{"compound": "α-cristobalite SiO₂(101) surface with 4.9 Si-CH₃ groups per nm²", "system": "O atom (in O4Ru; bonded to Ru; one of 2 alike) of reacted RuO4 (turned into CH3O4Ru (with CH3 from the slab, on Si)), adsorption density 0.61 nm⁻²", "method": "r²SCAN+rVV10", "remark": "other products may be lower", "internuclear distance of the oxygen-ruthenium bond [Å]": 1.68, "height h above the top non-H atom of the adsorbate-free slab [Å]": 0.7}
{"compound": "bare GaN(10-10) surface", "system": "O atom (in O4Ru; bonded to Ru, and to 2 Ga of the surface) of reacted RuO4 (split into O3Ru (on Ga and N) and O (on Ga)), adsorption density 1.01 nm⁻²", "method": "r²SCAN+rVV10", "remark": "other products may be lower", "internuclear distance of the oxygen-ruthenium bond [Å]": 2.14, "min. O-Ga bond length (to surface) [Å]": 1.94, "d_max(O–Ga) to the surface [Å]": 2.02, "height h above the top non-H atom of the adsorbate-free slab [Å]": 1.4}